First-principles data

- hydrogen interstitial in a-In2O3, 180-atom model no. 3: HSE06 hybrid DFT (remark: a learned potential made the glass; not checked against measurements; the RPA puts such levels lower in energy) charge transition level ε(+1/-1) below the CBM using the lowest-energy site of each charge state (-1 state restricted to the hydride) -1.52 eV, (+1/-1) charge transition level below the conduction band minimum, between the most stable site of each charge state -0.69 eV
- bare TiN(100), surface Ti atom (bonded to 5 N, and to N of the adsorbate; 0.1 Å below the adsorbate-free surface's top heavy atom; one of 2 alike) beside the adsorbed product of the step Hf(NEtMe)4 → Hf(NEtMe)3* + NEtMe*, coverage 0.86 per nm²: r2SCAN ΔSCF on r2SCAN+rVV10 geometries (remark: its lab check passed, but had no case like this; its calibration, in a metal, may not carry over; the product may have lower forms) EB(Ti 2p3/2) (EF = 0, calibrated to one experimental line) 454.63 eV
- amorphous SiO2 with 4.1 OH/nm², reaction O-[C2H6ClSi]* + MoCl5 → O-MoCl4* + [C2H6ClSi]Cl at a full inhibitor layer of dichlorodimethylsilane (bound by SiMe2Cl2 + H* → SiC2H6Cl* + HCl; 2.8 per nm²), in-plane cell area 1.45 nm², pressure of the gas 10 Pa: transition-state theory on HSE06-D3(BJ)//r2SCAN+rVV10 (remark: not checked against measurements; an unconfirmed saddle; one patch of a glass that a learned potential made; the slab has a lower form; with estimated vibrations) log10 of the rate constant from the adsorbed state in s⁻¹ at 400 °C -8.8
- indium gallium zinc oxide (ZnInGaO4) [No. 160], O vacancy, ordered structure, O site coordinated by 1 Zn and 3 In, neutral charge state, defect concentration 1×10²⁰ cm⁻³, directionally averaged: r2SCAN + T-matrix and Boltzmann transport (remark: this method missed its lab check; the real, disordered material conducts heat much less well; a lower structure may have been missed; this charge state may not be the stable one) thermal conductivity (lattice part, 200 K) 26.6 W/m·K, thermal conductivity (lattice part, 400 K) 13.0 W/m·K, thermal conductivity (lattice part, 600 K) 8.78 W/m·K
- gallium oxide (Ga2O3) [No. 12], isostructural with β-Ga2O3, a > c > b, 104° between a and c, shear plane (100), shear direction [001], remaining stresses relaxed: r2SCAN meta-GGA ε⊥ (normal to the slip plane) at shear strain γ = 21% 5.0 %, ε⊥ (normal to the slip plane) at shear strain γ = 21.9% 5.7 %, ε⊥ (normal to the slip plane) at shear strain γ = 22.3% 6.1 %
- Si(110), with one H on each top Si atom, etch step (*Si)(*SiH)2SiH + HF(g) → (*Si)(*SiH)2SiF + H2(g) (HF replacing H), 1.25 nm² cell: transition-state theory on RPBE//r2SCAN+rVV10 (remark: r2SCAN+rVV10 missed its lab check on barriers) log10 of the rate of passage through the TS in s⁻¹ per free site from the gas-phase reactant at 1 Torr and 25 °C -20.5, log10 of the rate of passage through the TS in s⁻¹ per free site from the gas-phase reactant at 1 Torr and 250 °C -10.3, log10 of the rate of passage through the TS in s⁻¹ per free site from the gas-phase reactant at 1 Torr and 600 °C -4.7
- the gas-phase dissociative electron attachment e⁻ + PH2(SiH3) → PH(SiH3)⁻ + H: r2SCAN-D4//ωB97X-D3(BJ) (remark: not checked against measurements) thermodynamic threshold energy at 0 K 1.55 eV
- (-111)-oriented monoclinic ZrO2 after surface hydroxylation (4.5 × 10¹⁴ OH/cm² in bridging sites), surface Zr atom (bonded to 6 O; 1.4 Å below the adsorbate-free surface's top heavy atom) beside intact adsorbed SiMe3(NMe2), coverage = 0.75/nm2: r2SCAN on r2SCAN+rVV10 geometries (remark: a bond of the surface opens) ground-state partial charge on Zr from Bader analysis 2.64 e, final-state partial charge on Zr from Bader analysis, including the charge of the core hole 2.68 e
- gas-phase reaction MnCp(CO)2(py) → MnCp(CO)2 + pyridine, py: pyridine: PBE0-D3(BJ) d(Mn-N) to the leaving ligand in the reactant 2.018 Å, total Mayer-Wiberg bond order to the leaving ligand 0.40, relaxed force constant of the dissociating bond 151 N/m, Bader charge of the leaving ligand in the reactant 0.07 e, electronic dissociation energy to unrelaxed fragments 168 kJ/mol
- NH2/NH-terminated amorphous Si3N4 (4.3 NH2/nm², 4.3 NH/nm²), reaction [C2H2N3]* + Ru(EtCp)2 → EtCp* + [C2H2N3]Ru(EtCp) (Ru(EtCp)2 = bis(ethylcyclopentadienyl)ruthenium) at a full inhibitor layer of 1,2,4-triazole (bound by triazole + NH2* → C2H2N3* + NH3; 3.4 per nm²), less one molecule per cell,, in-plane cell area 1.16 nm², pressure of the gas 10 Pa: transition-state theory on ωB97M-V//r2SCAN+rVV10 (remark: not checked against measurements; from a constrained structure, not a true saddle; its edge-sharing tetrahedra may be unusually reactive; one patch of a glass that a learned potential made; the slab has a lower form; with estimated vibrations) log10 of the rate constant from the adsorbed state in s⁻¹ at 250 °C -44.3
- a single Ru adatom on Si0.5Ge0.5(100)-(2×1), with one H on each dimer atom, including any reaction with the surface: rev-vdW-DF2 (remark: the same calculation in r2SCAN+rVV10 missed its lab check; an atom lies within the surface; it reacts with the surface, and a lower structure may well be missing) Eb = E_slab + E_atom − E_slab+atom 4.39 eV
- star-C4 adsorbed on Co/Si-terminated CoSi(100), star-C4: three bare carbon atoms around a fourth: rev-vdW-DF2 net Bader charge of the adsorbate -3.42 e, work function shift on adsorption at 1 adsorbate per 1.17 nm² 0.16 eV, highest unscaled harmonic adsorbate frequency ω_max 1143 cm-1
- wurtzite GaN with Be on 4.17% of the cation sites and O on 4.17% of the anion sites, relaxed lattice parameters and positions (zero stress), one Ga46Be2N46O2 SQS, no configurational averaging: r2SCAN+rVV10 (remark: not checked against measurements) piezoelectrically stiffened longitudinal sound velocity along the c axis 8.20 km/s
- clean Ru(0001) surface versus an a-SiO2 surface with 4.1 OH groups per nm², initial uptake of tricarbonyl(trimethylenemethane)ruthenium after the inhibitor benzotriazole (100 Pa; a layer with a one-molecule gap in each cell wherever it stays), P_prec = 10 Pa: transition-state theory on rev-vdW-DF2//r2SCAN+rVV10 (no better than guessing on published processes) (remark: this method missed its lab check on sticking probabilities; first steps on ideal surfaces, not a film's selectivity; one patch of a glass that a learned potential made; the reference surface relaxed to a lower form; the slab has a lower form; this approach missed its lab check on selectivity; uptake on Ru(0001) may be too high; uptake on SiO2 may be too low) log10 of the ratio of the uptake rate on Ru(0001) to that on SiO2 at 150 °C 15.5, log10 of the ratio of the uptake rate on Ru(0001) to that on SiO2 at 250 °C 13.9
- 3-atom Pt cluster on the bare α-Al2O3(0001) surface, lowest-energy structure found, unreacted with the surface: r2SCAN+rVV10 (remark: this method missed its lab check; the flat form isn't level) average adatom–adatom binding energy per atom of the cluster, isolated-adatom reference (positive = attractive) 1.43 eV, reaction energy for cluster(N) → cluster(N−1) + isolated adatom, all adsorbed 2.32 eV, E_form per atom (vs. bulk metal) 2.23 eV, binding energy per atom relative to free atoms (positive = bound) 3.88 eV
- 2H-WS2 [P63/mmc], interstitial Ar, with the pure elements as reservoirs: r2SCAN+rVV10 with HSE06 band edges (remark: a lower state may be missing; not converged with the cell's size; not checked against measurements) defect formation energy with EF halfway between the VBM and CBM 3.91 eV, q minimizing the formation energy E_f(q) at EF = Eg/2 above the VBM 0.00 e
- gas-phase reaction e + GeF(NH2) → Ge(NH2) + F⁺ + 2e: CCSD(T)//ωB97X-D3(BJ) (remark: not checked against measurements) thermodynamic threshold energy at 0 K 22.84 eV
- amorphous GaZnO_x (Ga/Zn = 1/2), Zn atom (bonded to 4 O; 2.86 Å from the defect) at interstitial H (charge +1; as a hydroxyl; nearest metals Zn at 2.5 Å, Zn at 2.5 Å, Zn at 2.5 Å, Zn at 2.9 Å and Ga at 2.9 Å): LAK on r2SCAN geometries (remark: such values missed their lab check; a learned potential made the glass) C_Q(⁶⁷Zn) 12.6 MHz
- one N2 molecule on free-standing monolayer 1H-MoS2 with one Mo vacancy, at the physisorption minimum: HSE06-D3(BJ) on r2SCAN+rVV10 geometries computed band gap at Γ for a periodic sheet of 80 atoms 0.90 eV
- gaseous HfI4⁺, doublet, cation of: hafnium tetraiodide: ωB97X-D3(BJ) zero-point vibrational energy 0.070 eV, lowest normal-mode frequency (harmonic) 34 cm-1, highest normal-mode frequency (harmonic) 264 cm-1
- fcc copper (111) junction containing 7.5 boron atoms per square nanometre at the interface, stack order bottom → top, close-packed atomic rows parallel, both electrodes aligned: r2SCAN meta-GGA (remark: this method missed its lab check; an idealized interface; the parted faces rebuild) W_sep (weakest cleavage plane) 2.71 J/m2
- cubic AlN (100) slab model (rock salt, Fm-3m, 6 cation layers, no substrate), bare surfaces: one-shot HSE06 on r2SCAN+rVV10 orbitals and geometries (remark: not checked against measurements; the k-mesh can miss a band edge) mean ionization potential (IP) of the top and bottom surfaces 5.50 eV, mean electron affinity of the two faces 1.06 eV, computed bandgap (counting any surface states) 4.43 eV
- (2×2)-O_hcp/Ru(0001) at θ_O = 0.25, surface Ru atom (bonded to H and 9 Ru; 1.2 Å below the adsorbate-free surface's top heavy atom) beside the adsorbed product of the step NH3 → NH2* + H* (NH3 dissociates at a bond to H), coverage = 0.99/nm2: PBEsol ΔSCF on r2SCAN+rVV10 geometries (remark: the product may have lower forms) EB(Ru 3d5/2) (EF = 0, calibrated to one experimental line) 279.55 eV, Ru 3d5/2 BE shift from the substrate signal -0.44 eV
- gas-phase dissociative ionization e⁻ + InMe(NH2) → In(NH2)⁺ + CH3 + 2 e⁻: B2GP-PLYP-D3(BJ)//ωB97X-D3(BJ) (remark: not checked against measurements) thermodynamic threshold energy at 0 K 8.55 eV